the gas-phase protolysis NbI5 + HN(CH3)2 → Nb(N(CH3)2)I4 + HI
functional: ωB97M-V//ωB97X-D3(BJ)
Eckart tunneling correction factor for the highest transition state at 100 °C: 1.5
Eckart tunneling correction factor for the highest transition state at 200 °C: 1.3
Eckart tunneling correction factor for the highest transition state at 300 °C: 1.2
Eckart tunneling correction factor for the highest transition state at 400 °C: 1.2

polar orthorhombic (Pca21) Hf0.75Zr0.25O2 with Gd on 12.5% of the cation sites and compensating vacancies on 3.12% of the O sites, stress-free, one quasi-random Hf21Zr7Gd4O62 cell, lowest unconstrained path found for polarization reversal in 32 formula units
functional: HSE06 on r²SCAN+rVV10 geometries
remark: not checked against measurements; its saddle is one of uniform reversal
ΔEsw (switching barrier): 35.3 meV per formula unit

initially bare Ru(10-10), after adsorbing 2.2 S per nm², reaction H2S(g) → S(surface) + H2(g), 0.92 nm² cell
functional: RPBE//r²SCAN+rVV10
remark: r2SCAN+rVV10 missed its lab check; r2SCAN+rVV10's magnetism here may be an artefact
mean differential reaction energy over the range from zero to this coverage: -2.24 eV

substitutional Se at the N dangling-bond site (two Si neighbours) close to the Si3N4/Al0.25Ga0.75N polar-face interfaces, N-face (000-1) Al0.25Ga0.75N/a-Si3N4 interface 2, 1.8 Å into the Si3N4
functional: HISS
remark: one site in one model; not checked against measurements
passivation reaction energy (negative if exothermic) exchanging atoms with trigonal Se and N2 molecules (Fermi level at mid-gap of Al0.25Ga0.75N): -1.39 eV

zinc-blende GaP (F-43m), Te on P's site next to a vacancy of Ga, charge +1, spin 3/2, about C3v symmetry, nucleus: Ga with 4 P at 2.35 to 2.36 Å, 2.35 Å from the atom with the most spin, mean of 6 alike
functional: DD-PBE0 on HSE06 geometries
remark: the ground state is unsure
local spin population from Voronoi analysis: 0.009 electrons

an N dangling bond (backed by three Al) with added F near the interface of Al2O3 on Al0.25Ga0.75N(0001), 1.3 Å into the Al0.25Ga0.75N from interface 2, the N face, (000-1), of Al0.25Ga0.75N against Al2O3
functional: HISS
remark: one site in one model; a lower structure may be missing; the passivant doesn't stay bonded at the defect; the defect moves or rebonds away from this site; the same calculation in HSE06 missed its lab check
energy of the 0/-1 transition level relative to the valence-band edge of Al0.25Ga0.75N: 1.67 eV
energy of the -1/-2 transition level relative to the valence-band edge of Al0.25Ga0.75N: 2.44 eV

gas-phase dissociative ionization e⁻ + SbCl2(OSiMe3) → SbCl(OSiMe3) + Cl⁺ + 2 e⁻
functional: r²SCAN-D4//ωB97X-D3(BJ)
remark: not checked against measurements
thermochemical threshold at 0 K: 16.58 eV

Sb_5 on F-terminated TiN(111), F filling every site of the next N layer, most stable structure located, not reacted with the substrate
functional: r²SCAN+rVV10
remark: this method missed its lab check; rests on an intact structure that is metastable against reacting with the surface; an idealized termination
binding energy per atom relative to isolated adatoms (positive = bound): 2.08 eV
adatom detachment energy (one atom, final state an isolated adatom): 1.47 eV

α-Ga2O3 (R-3c) with Hf/(Hf+Ga) = 6.25% (2.6×10²¹ cm⁻³), without spin-orbit coupling, periodic arrangement of neutral dopant atoms, undoped bulk r2SCAN cell dimensions
functional: r2SCAN
remark: the same calculation in HSE06 missed its lab check
theoretical shift in bandgap energy from the undoped to the doped crystal (host-like band edges): 0.234 eV

Ge(100)-(2×1), with one H on each dimer atom, band of the antisymmetric N-C stretch of CH3 bonded to N (3 modes per cell) at the reacting site after the step Ge-H* + Hf(NMe2)4 → Ge-Hf(NMe2)3* + HNMe2, 1.3 nm² cell
functional: rev-vdW-DF2
remark: not checked against measurements; the product may have lower forms
IIR per cell (E ⊥ surface): 18 km/mol

SiH4 adsorbed on the Si-terminated CoSi2(111) surface pre-covered by 9.9 Cl nm⁻², slab cell with a surface area of 1.12 nm²
functional: RPBE//rev-vdW-DF2
remark: the same calculation in rev-vdW-DF2 missed its lab check on clean surfaces; the surface itself rearranges; the layer has a lower arrangement that the search missed; may include a further rebuilding of the surface
adsorbate binding energy (negative = attractive): 0.09 eV
shift in adsorption energy vs. the clean surface (positive if weaker): 0.00 eV

N on Si's site near the interface of nitrided SiO2 on Si(001), 2.6 angstroms inside the silicon from interface 1
functional: r2SCAN
remark: one site in one model; shallow levels aren't counted; includes a wider rearrangement of the stack
equilibrium charge state at EF = E_VBM of Si: 0.00 e
q at EF = E_CBM of Si: -1 e

Si (Fd-3m, no. 227), interstitial Na at the perfect 60° dislocation, Burgers vector 1/2⟨110⟩, line along ⟨110⟩, glide plane (111), core structure: glide set, with a 5/7 ring and its core atoms paired along the line, one defect per 15.4 Å of line
functional: HSE06 on r²SCAN geometries
remark: not checked against measurements
lowest-formation-energy charge state in the dislocation core, EF at midgap: 1 e
most stable charge state in the bulk with the Fermi level at mid-gap: 1 e

SnO2 (P42/mnm) doped on the O site at an atomic ratio I/(I+O) of 2.08% (1.1×10²¹ cm⁻³), dopants neutral and periodically arranged, cell fixed at undoped r2SCAN, Wyckoff site symmetry m, no SOC
functional: LAK on r²SCAN geometries
remark: not checked against measurements; another form is close in energy, and other methods may prefer it
energy of the lowest VBM-derived level in the doped crystal relative to the undoped VBM: -0.144 eV
Bloch spectral weight of the lowest level of the split VBM: 62 %
ΔE on doping of the 2nd-lowest split VBM level: 0.036 eV
share of the valence-band-edge spectral weight in the second-lowest split level: 12 %
shift on doping of the third-lowest level of the split valence band edge: 0.242 eV
spectral weight of the third-lowest level into which the valence band edge splits: 14 %

reaction 1/4 [CuCl]4(g) + 1/2 HCOOH(g) → Cu(s) + 1/2 CO2(g) + HCl(g)
functional: CCSD(T) with measured sublimation enthalpies
ΔrH(298 K): 0.15 eV

gaseous Hf(C15H28N3)(NMe2)3 (C15H28N3 has SMILES CN(C)C(=NC1CCCCC1)[N-]C1CCCCC1), from the crystal, s.g. P21/c, 4 f.u./primitive cell, hypothetical packing copied from the Ti compound
functional: rev-vdW-DF2
permanent dipole moment: 3.81 D
mean bond length ⟨d(Hf–N)⟩: 2.137 angstrom

hydroxylated α-Al2O3 (0001) facet with bridge-bonded OH at a surface concentration of 15.3/nm², Si atom (in C2H7NSi; bonded to H and N, and to 2 O of the surface) of the adsorbed product of the step O-H* + O-SiH(NMe2)2* → (O)2SiH(NMe2)* + HNMe2 (earlier: SiH(NMe2)3 binds at O-H and loses NMe2 as HNMe2), coverage = 0.73/nm2
functional: PBEsol ΔSCF on r²SCAN+rVV10 geometries
remark: its lab check passed, but had no case like this; the product may have lower forms
BE(Si 2p3/2) relative to E_vac of the surface prior to adsorption (single-line experimental calibration): 105.49 eV

the gas-phase protolysis Si(CH3)(NH2)3 + NH3 → Si(NH2)4 + CH4
functional: PW6B95-D3(BJ)//ωB97X-D3(BJ)
ΔH_rxn at 298 K: -74.1 kJ mol⁻¹

quartz (SiO2) (P3_221, no. 154), complex of K at an interstitial site and B on the Si site (K_i–B_Si), charge +1, spin 1/2, about C1 symmetry, nucleus: O with 2 Si at 1.60 to 1.62 Å, 2.48 Å from the atom with the most spin
functional: r²SCAN on HSE06 geometries
remark: in a test radical the isotropic part was over 25% off the all-electron value
¹⁷O A_iso: -17.0 MHz
A_dip(¹⁷O) (A∥ = A_iso + 2A_dip): -14.2 MHz

bare SnO2(110) in the rutile structure, ordered monolayer of the amine C10H6F17N (R-NH2 → RNH2*, R = 1H,1H,2H,2H-perfluorodecyl), 3.11 molecules/nm², 2 per cell
functional: optB88-vdW on rev-vdW-DF2 geometries
remark: not checked against measurements; sensitive to the slab's thickness
SAM formation energy per molecule vs the unfunctionalized surface and gas-phase precursor (negative if exothermic): -2.95 eV

niobium silicide NbSi2 (P6_222, no. 180), Sb on the Nb site (Sb_Nb), chemical-potential range limited by precipitation of the pure elements or by vacancies forming spontaneously, without other compounds as competing phases
functional: optB86b-vdW on r²SCAN geometries
remark: not checked against measurements
dissolution energy of Sb from bulk Sb (Nb-rich): 5.56 eV
dissolution energy of Sb from bulk Sb (Si-rich): 3.96 eV

AlN(10-10) with 1 ML OH atop surface Al and 1 ML H atop surface N (one per site), band of the O-H stretch of OH bonded to Al (one mode per cell) at the reacting site after the step O-H* + HfCl4 → O-HfCl3* + HCl, 0.9 nm² per periodic cell
functional: rev-vdW-DF2
remark: not checked against measurements; the product may have lower forms
IIR per cell (E ⊥ surface): 40 km/mol

amorphous HfO2 surface with 6.7 nm⁻² OH, modified by OH→Cl replacement at 1.7 nm⁻², recoil ejection of Cl from the surface, 6.859 eV Cl recoil perpendicular to and away from the surface, site 2.32 Å below the outermost atom, 2 Cl–Hf surface bonds, cell area 1.19 nm², 0 K, one run
functional: r²SCAN molecular dynamics
remark: a learned potential made the glass
site-projected magnetic moment of the Cl (atomic spheres) at 8.74 fs: 0.00 μB
site-projected magnetic moment of the Cl (atomic spheres) at 17.74 fs: 0.00 μB
site-projected magnetic moment of the Cl (atomic spheres) at 26.74 fs: 0.00 μB
site-projected magnetic moment of the Cl (atomic spheres) at 37.24 fs: 0.00 μB
site-projected magnetic moment of the Cl (atomic spheres) at 47.74 fs: 0.00 μB
site-projected magnetic moment of the Cl (atomic spheres) at 59.74 fs: 0.00 μB

β-Ga2O3 (C2/m, no. 12), complex of Li on the Ga site and Fe on the Ga site (Li_Ga–Fe_Ga), ground-state structure at each charge state q
functional: DD-r²SCAN
remark: its two charges lie on unlike sites or axes; not checked against measurements
(0/-) level relative to the valence band maximum: 2.10 eV
dε(0/-1)/dP, referenced to the VBM: 4 meV/GPa
d[EC − ε(0/-1)]/dP: 41 meV/GPa